Computed values

PET-MAD corrected by r2SCAN, by classical dynamics gives Ag2O3Ti [C2/c] (element: Ag, temperature: 500, vacancies: 0) (remark: an upper limit) a log₁₀ of the MD-simulated 500 K Ag self-diffusivity D* (defect-free lattice, DFT-corrected machine-learning potential, may be an upper limit) of -8.19 cm²/s and a log σ_ion (or upper bound) for Ag in the ideal lattice from DFT-corrected MLIP MD at T = 500 K of -3.22 S/cm.